Simulation summary

Q: What does optB88-vdW give for KYbW2O8 (C2/c)?
A: The Yb spin moment is 0.84 Bohr magnetons.